First-principles data

In2Ga3Sb3As2 in Imm2, neutral In vacancy, In-rich; r²SCAN+rVV10; E_form: 2.68 eV
HfVO3 in R-3, neutral O vacancy, O-rich conditions; r²SCAN+U; E_form: 6.80 eV
Ca3CdSe4 in I4/mmm, neutral Se vacancy, Se-rich; r²SCAN+rVV10; E_form: 3.43 eV
Sr3Ag2As3 in Cmcm, neutral Sr vacancy, Sr-rich conditions; r²SCAN; E_form: 4.88 eV